First-principles data

Compound; Symmetry; Case; Method; Result
NaSbTe2; C2/c; -; LDA; bulk modulus B0 29 GPa
B20 chromium monogermanide; P2_13, #198; -1.5% uniaxial strain along [111]; HSE06; calculated band gap Eg 0.00 eV
cubic MoGa12; Im-3, #204; -; PBEsol; atomic volume 16.6 Å³/atom
rhombohedral Ti3Si4C7; R3m, #160; -; BEEF-vdW; atomic volume 11.6 Å³/atom